Computed values

Formula; Symmetry; System; Theory; r2SCAN-BTE phonon thermal conductivity at 300 K, maximised over all directions [W/mK]; Lattice contribution to the thermal conductivity at 300 K (directional average, single isotope per element, r2SCAN + BTE) [W/mK]; Γ_4ph/Γ_total of heat-carrying phonons at 300 K (r2SCAN, BTE) [%]; MFP below which phonons contribute 50% of κ_lat at 300 K (r²SCAN, BTE) [nm]; r2SCAN-BTE κ_l ∥ a at 300 K [W/mK]; κ_L along b at 300 K (r2SCAN, phonon BTE) [W/mK]
delafossite CuGaO2; R-3m, No. 166; temperature: 300; DFT-r2SCAN; 41.99; 30.07; 15.2; 122.4; 23.28; 23.28